Within PBE0-D3(BJ), the gas-phase reaction HfEt2 → HfEt + Et is found to have a Hf-L bond length in the reactant (L = leaving ligand, bound through C) of 2.164 Å, a total Wiberg-Mayer bond order to the dissociating ligand of 0.91, a relaxed force constant of the breaking bond of 194 N/m, a Q$_{Bader}$(L), L = leaving ligand, reactant geometry of -0.57 e and an unrelaxed electronic dissociation energy of 328 kJ mol⁻¹. Within transition-state theory on rev-vdW-DF2//r2SCAN+rVV10, the reaction HfCp2Cl2 → Hf(C5H5)2Cl* + Cl* (HfCp2Cl2 = dichlorobis(cyclopentadienyl)hafnium) on amorphous TiO$_2$ surface with an OH density of 4.1 nm⁻² (1.46 nm² supercell, gas pressure 10 Pa) (remark: this method missed its lab check on sticking probabilities; one patch of a glass that a learned potential made; the product can fall back, so it assumes a further step that takes 1 s) is found to have a log10 of the net rate per site in s⁻¹ at 150 °C, ignoring competing reactions of -1.8, a log10 of the net rate per site in s⁻¹ at 250 °C, ignoring competing reactions of -4.3, a log10 of the net rate per site in s⁻¹ at 350 °C, ignoring competing reactions of -6.0 and a log10 of the net rate per site in s⁻¹ at 450 °C, ignoring competing reactions of -7.2. the Si–O cleavage reaction Si(OSiH$_3$)$_2$(CH$_3$)–OSiH$_3$ + HF$_2$⁻ + NH$_4$⁺ in water (cluster model of low-κ OSG) (microsolvated by 3 additional H2O, c(preassociated etchant) = 1 mol/L, associative path) was studied in r2SCAN-D4/SMD//B3LYP-D4 (remark: this method missed its lab check; in ωB97M-V/SMD it lies below a neighboring minimum, so is no barrier from that side), where its G$_{rel}$ of the 1st TS (forming Si–F bond, 25 °C, zero at separated reactants) equals 61.8 kJ mol⁻¹ and its Gibbs free energy of TS2 (Si–O bond cleavage with H transfer) relative to the separated reactants at 25 °C equals 63.9 kJ mol⁻¹. Within B2GP-PLYP-D3(BJ)//ωB97X-D3(BJ), the gas-phase dissociative electron attachment e⁻ + ZnEt(iBu) → ZnEt⁻ + iBu (remark: not checked against measurements) is found to have a thermochemical threshold E$_{th}$(0 K) of 2.16 eV. Within ωB97M-V//r2SCAN+rVV10, the reaction Hf(OCH3)3* + F* + Si(CH3)3(OCH3)(g) → Hf(OCH3)4* + SiF(CH3)3(g) at a top Hf atom (originally bonded to 5 F and 1 O) on a-HfO$_2$ surface, F surface density 6.7 nm⁻² (1.19 nm² slab cell) (remark: not checked against measurements; one patch of a glass that a learned potential made; the surface is metastable, as it has a lower form) is found to have a ΔE$_{rxn}$ for the ligand-uptake step of -0.27 eV. Within r2SCAN+rVV10//rev-vdW-DF2, the reaction CH2NH2* → CH2NH* + H* on Al-terminated θ-CuAl2(001) (remark: not checked against measurements) is found to have a reaction energy with each species adsorbed separately of -0.62 eV. Within RPBE//rev-vdW-DF2, the reaction TiF4* → TiF3* + F* on Si-terminated C54-TiSi2(111) precovered with 8.8 Si per nm² (1.36 nm² cell) (remark: DFT didn't follow the whole path; the saddle is mainly another motion than the bond's breaking; the reactant is unbound in this method, so this means little) is found to have an activation energy from the adsorbed reactant of 0.80 eV. Within optB88-vdW//rev-vdW-DF2, NO-covered Ni/Si-terminated NiSi(111) (slab cell with a surface area of 1.16 nm²) (remark: not checked against measurements) is found to have a coverage-averaged adsorption energy at 0.9/nm², per adsorbate, negative when stable of -2.85 eV. The reaction O-H* + SiH2(NHtBu)2 → O-SiH2(NHtBu)* + tBuNH2 (first ligand exchange) on hydroxylated α-Al$_2$O$_3$(0001) with 15.3 bridging OH/nm² (in-plane supercell area 1.37 nm²) was studied in RPBE//r2SCAN+rVV10 (remark: r2SCAN+rVV10 missed its lab check on barriers; a higher saddle may lie on the way), where its transition-state energy relative to the adsorbed state equals 1.25 eV, its TS energy vs. separated reactants equals 1.69 eV, its energy barrier of the reverse surface reaction, from adsorbed products equals 1.57 eV and its effective energy barrier including the desorption step (largest climb from any state to any later state) equals 1.69 eV. Within PBEsol on r2SCAN+rVV10 geometries, a free-standing (111) film of 3 cation layers cut from monoclinic (P21/c) ZrO2 (in-plane lattice relaxed, with areas as cut, bare) (remark: not checked against measurements) is found to have a specific surface energy (mean of both faces) of 1.16 J/m^2, an energy measured from that of the bulk P21/c monoclinic structure of 597.4 meV per cation and an absolute value of the vacuum-level discontinuity across the film of 0.00 eV. An O atom (of a hydroxyl; neighbours Ga at 2.01 Å (which has 5 O), Zn at 2.01 Å (4 O), Zn at 2.10 Å (5 O); H at 0.971 Å; 0.97 Å from the defect) at interstitial H (charge +1; as a hydroxyl; nearest metals Ga at 2.4 Å, Zn at 2.4 Å, Zn at 2.5 Å, Zn at 2.8 Å and Ga at 2.9 Å) in amorphous InGaZnO4 (1 eV broadening, energy scale calibrated to ZnO's measured peak) was studied in LAK with a full core hole on r2SCAN geometries (remark: such values missed their lab check; a learned potential made the glass), where its O K-edge onset energy (σ = 0.25 Mb) equals 534.03 eV, its normalized first moment of the O K-edge XAS spectrum over 528–548 eV equals 539.53 eV and its O K-edge NEXAFS peak energy (sole peak) equals 536.6 eV. A free-standing 1.2 nm diameter [100] nanowire of TaP in I41md (24 atoms per repeat, as Ta12P12, 300 K, current along the wire) was studied in r2SCAN meta-GGA (remark: not checked against measurements; magnetic here, unlike the bulk, perhaps spuriously; functionals differ widely on its moments; not relaxed again in its lowest spin state; another spin state competes; the k-mesh may miscount a channel), where its ballistic conductance at E − E$_F$ = -0.2 eV equals 3.20 G₀, its ballistic conductance at E − E$_F$ = -0.1 eV equals 4.25 G₀, its ballistic conductance at E − E$_F$ = +0.1 eV equals 4.58 G₀ and its ballistic conductance at E − E$_F$ = +0.2 eV equals 4.97 G₀. The reaction Si-O + H2O → Si-OH + H-O of one molecule with one Si-O bond in non-crystalline La$_2$Si$_2$O$_7$ (3 typical bonds, averaged) was studied in rev-vdW-DF2 on r2SCAN+rVV10 geometries (remark: the same calculation in r2SCAN+rVV10 missed its lab check on reaction energies; a learned potential made the glass; the search is unsure in glasses with a metal; at some sites the attacked bond doesn't fully break), where its energy of reaction from the separated gas molecule and glass, negative when energetically favored equals 0.43 eV. C$_2$H$_6$/Ge(100)-p(2×2), clean surface with buckled dimers (intact molecule, surface coverage 0.78 nm^-2) was studied in ωB97M-V//r2SCAN+rVV10 (remark: the same calculation in r2SCAN+rVV10 missed its lab check), where its electronic adsorption energy ΔE$_{ads}$, exothermic negative equals -0.35 eV. Within LAK on r2SCAN geometries, an O atom (bonded to 3 Ga; 3.44 Å from the defect) at interstitial H (charge +1; as a hydroxyl; nearest metals Ga at 2.5 Å, Ga at 2.5 Å, Zn at 2.6 Å, Zn at 2.9 Å and Ga at 3.1 Å) in amorphous gallium zinc oxide with an atomic Ga:Zn ratio of 5:1 (remark: such values missed their lab check; a learned potential made the glass) is found to have a ¹⁷O C_Q of 5.53 MHz. CO$_2$/rutile SnO$_2$(110), hydroxylated (terminal OH: 4.7 nm⁻², bridging OH: 4.7 nm⁻²) (intact molecule, surface coverage 0.78 nm^-2) was studied in ωB97M-V//r2SCAN+rVV10 (remark: not checked against measurements; depends on the slab's thickness), where its electronic adsorption energy ΔE$_{ads}$, exothermic negative equals -0.32 eV. The Bi–Sb complex (Bi$_\text{Si}$–Sb$_\text{Si}$) in diamond cubic Si in Fd$\bar{3}$m, #227 (charge 0, atom: Si with 3 Si at 2.33 to 2.35 Å and 1 Sb at 2.52 Å, 2.5 Å from the defect) was studied in r2SCAN ΔSCF (remark: such values missed their lab check; one k-point can split like atoms by about 0.3 eV; the frozen core may make Si's shifts 10 to 20% too large), where its Si 2p core-level shift (CLS) referenced to the ideal bulk crystal equals 0.07 eV, its initial-state Si 2p binding-energy shift with respect to the pristine crystal equals 0.24 eV and its screening contribution to the Si 2p binding-energy shift with respect to the pristine crystal equals -0.17 eV. Within r2SCAN with half a core hole, an O atom (neighbours In at 2.08 Å (which has 5 O), In at 2.13 Å (6 O), In at 2.16 Å (5 O); 2.86 Å from the defect) at an O vacancy (charge 0; the missing O was bonded to 2 In and 2 Zn; nearest metals Zn at 1.6 Å, Zn at 1.9 Å, In at 2.1 Å, In at 2.5 Å and Ga at 3.4 Å) in a-InGaZnO (In:Ga:Zn = 2:1:1) (broadening width 1 eV, energies corrected to reproduce the experimental peak in ZnO) (remark: not checked against measurements; a learned potential made the glass) is found to have a maximum cross-section σ$_{max}$ of the 1st of 3 O K-edge absorption peaks of 1.30 Mb, an O K-edge XANES peak height (absolute cross section, 2nd of 3 peaks) of 0.81 Mb and an oxygen K-edge X-ray absorption cross section at peak 3 of 3 of 0.62 Mb. The reaction GaCl3* → Ga vacancy + GaCl3(g) at a top Ga atom (originally bonded to 5 F) on non-crystalline GaF$_3$ (1.39 nm² slab cell) was studied in RPBE//r2SCAN+rVV10 (remark: not checked against measurements; one site of one small amorphous model), where its energy to desorb the etch product equals 0.54 eV. polar Pca2₁ ZrO$_2$ containing Er on 6.25% of cation sites together with compensating O-site vacancies on 1.56% of O sites ((001) layer biaxially strained by +2%, one Zr$_{30}$Er$_2$O$_{63}$ quasirandom cell, no configurational averaging) was studied in r2SCAN+rVV10, where its mean BEC of Er equals 3.92 e, its mean BEC of Zr equals 5.34 e and its mean BEC of O equals -2.67 e. The band of the antisymmetric deformation of SiH3 bonded to O (2 modes per cell) at the reacting site after the step Hf-O-H* + SiH3(NiPr2) → Hf-O-SiH3* + HNiPr2 (earlier: HfCl4 binds at O-H and loses Cl as HCl, then H2O replaces the grafted group's Cl with OH, releasing HCl (three times)) on (101)-oriented alpha-cristobalite SiO$_2$ with 4.9 Q3 Si-OH surface sites per nm² (1.6 nm² per periodic cell) was studied in DFT (PBEsol) (remark: not checked against measurements; the product may have lower forms; rough, from few k-points), where its in-plane infrared intensity I$_x$ + I$_y$ per cell equals 110 km/mol. the protolysis reaction ScCl$_3$(g) + HN(CH$_3$)$_2$(g) → Sc(N(CH$_3$)$_2$)Cl$_2$(g) + HCl(g) was studied in collision-limit rate theory on CCSD(T)//ωB97X-D3(BJ) (remark: the same calculation in ωB97M-V missed its lab check on rates; no saddle was found, and the real rate may be far lower; the pair may be trapped as a complex), where its log10 k$_∞$ at 100 °C (upper limit, k$_∞$ in cm³ molecule⁻¹ s⁻¹) equals -21.0, its log10 k$_∞$ at 200 °C (upper limit, k$_∞$ in cm³ molecule⁻¹ s⁻¹) equals -18.7, its log10 k$_∞$ at 300 °C (upper limit, k$_∞$ in cm³ molecule⁻¹ s⁻¹) equals -17.2 and its log10 k$_∞$ at 400 °C (upper limit, k$_∞$ in cm³ molecule⁻¹ s⁻¹) equals -16.1. A surface Ta atom (bonded to 5 N; 0.7 Å below the surface's top heavy atom; one of 16 alike) of TaN(100) (cubic, clean, distorted) was studied in r2SCAN ΔSCF on r2SCAN+rVV10 geometries (remark: its lab check passed, but had no case like this; the thin slab distorts; the surface is metastable, as it has a lower form; the slab is probably too thin, so it may be 0.4 eV off), where its Ta 4f7/2 BE shift from the substrate signal equals -0.18 eV, its initial-state component of the Ta 4f7/2 binding energy shift with respect to the substrate line equals -0.31 eV and its Ta 4f7/2 final-state shift vs. the substrate line equals 0.13 eV. An unsupported 1.19-nm-thick nanosheet with (10$\bar{1}$0) faces, made of hexagonal Os in P6$_3$/mmc, #194 (10 atomic layers thick, both Os surface layers 0.79 Å above the subsurface layer as cut, current in the [1$\bar{2}$10] direction at 300 K) was studied in r2SCAN meta-GGA (remark: not checked against measurements; magnetic here, unlike the bulk, perhaps spuriously; functionals differ widely on its moments), where its ballistic conductance normalised to width equals 20.3 G₀/nm, its Sharvin conductance per unit area equals 1.33 ×10¹⁵ S/m², its ballistic conductance per unit area relative to bulk equals 1.13, its σ/σ$_{bulk}$ in the constant relaxation time approximation with τ = τ$_{bulk}$ equals 0.891 and its relative contribution of the majority spin channel to the total ballistic conductance equals 51 %. Within harmonic transition-state theory on RPBE//rev-vdW-DF2, CCHCHC* → 2 CHC* on Al/Ir-terminated IrAl(110) is found to have a log10(k$_f$/s⁻¹) at 200 °C of -5.9, a log10(k$_f$/s⁻¹) at 300 °C of -2.4, a log10(k$_f$/s⁻¹) at 400 °C of 0.0 and a log10 of the reverse rate constant in s⁻¹ at 300 °C, per site at unit coverages of 2.9. Cleavage along a (0001) plane doped with Ti at Co sites in hexagonal Co in P6$_3$/mmc, #194 (Ti coverage 4.78 atoms nm⁻² or 1 per 4 primitive 1×1 cells, no net cell charge, cleavage through a 1.98 Å interlayer gap) was studied in DFT (PBEsol) (remark: this method missed its lab check), where its relaxed ΔW$_{sep}$ per Ti atom (bulk-to-surface E$_{seg}$, negative if embrittling) equals -0.14 eV and its change in relaxed work of separation ΔW$_{sep}$/W$_{sep}$,0 relative to the pure crystal equals -2.2 %. Within scalar-relativistic LDA, an isolated Br⁰–Zr⁰ atom pair (most stable electronic state found, E = 0 for the dissociated atoms) (remark: not checked against measurements) is found to have an energy relative to the separated atoms at R = 0.3 Å of 8831.6 eV, an energy relative to the separated atoms at R = 0.35 Å of 5920.6 eV, an energy relative to the separated atoms at R = 0.4 Å of 4106.6 eV, an energy relative to the separated atoms at R = 0.45 Å of 2974.0 eV, an energy relative to the separated atoms at R = 0.5 Å of 2186.8 eV and an energy relative to the separated atoms at R = 0.6 Å of 1162.6 eV. pristine (110) surface of CsCl-type NiAl (93 Å² surface supercell) was studied in LAK + Boltzmann transport (remark: the same calculation in r2SCAN missed its lab check on pure metals), where its diffuse scattering fraction 1 - p (0 for specular scattering) equals 0.226, its surface-scattering contribution to the resistivity–thickness product per surface, thick-film limit, averaged over current directions equals 3.14 μΩ cm nm, its surface-scattering contribution to the resistivity–thickness product per surface, thick-film limit, current along [001] equals 2.77 μΩ cm nm, its surface-scattering contribution to the resistivity–thickness product per surface, thick-film limit, current along [1$\bar{1}$0] equals 3.52 μΩ cm nm, its 1 - p, unrelaxed (0 for a specular surface) equals 0.185 and its thickness-normalised excess resistivity Δρ·d for one surface of a thick film, 100% diffuse scattering equals 13.92 μΩ cm nm. Within DD-RSH-CAM, an interstitial B atom in ferroelectric LiTaO$_3$ (remark: a lower state may be missing; a further charge may be stable; this method missed its lab check) is found to have a highest thermodynamically stable charge state of 3 e and a minimum stable charge state of -1 e. Within transition-state theory on r2SCAN+rVV10, MoF6 adsorbed on a full inhibitor layer of acetic acid (bound by AcOH → C2H3O2* + ½ H2; 5.6 per nm²), less one molecule per cell, on TiN (100), bare (in-plane cell area 1.78 nm²) (remark: not checked against measurements; with estimated vibrations) is found to have an activation energy for molecular desorption from the Arrhenius equation at 400 °C of 3.89 eV, a log10 of the prefactor of molecular desorption in s⁻¹ at 400 °C of 17.8, a log10 of the first-order rate constant for molecular desorption in s⁻¹ at 250 °C of -19.7, a log10 of the first-order rate constant for molecular desorption in s⁻¹ at 400 °C of -11.3 and a log10 of the first-order rate constant for molecular desorption in s⁻¹ at 550 °C of -6.0. the gas-phase reaction AsH2(tBu) + HF → AsH(tBu)F + H2 was studied in CCSD(T)//PBE0-D3(BJ) (remark: not checked against measurements; the barrier from the reactants' complex may be much higher), where its ΔH‡ (298 K), one step, relative to separated reactants equals 218.8 kJ mol⁻¹. Within B2GP-PLYP-D3(BJ)//ωB97X-D3(BJ), the MnBr + O⁺ + 2e⁻ channel in the electron ionization of gas-phase MnOBr (remark: not checked against measurements) is found to have a thermochemical threshold E$_{th}$(0 K) of 17.41 eV.